Calculated properties

heavily doped GaP (F-43m) with 1.56% substitution of P by Se ([Se] = 3.9×10²⁰ cm⁻³), periodic dopants in the neutral charge state, lattice vectors of the r2SCAN-relaxed undoped host, spin-orbit effects omitted by TASK on r2SCAN geometries (remark: the same calculation in HSE06 missed its lab check; the sampled k-points may miss some valleys) => Fermi level above the valence band edge 2.492 eV, optical effective mass of the electrons 0.357 m_e, unscreened plasma energy 1.22 eV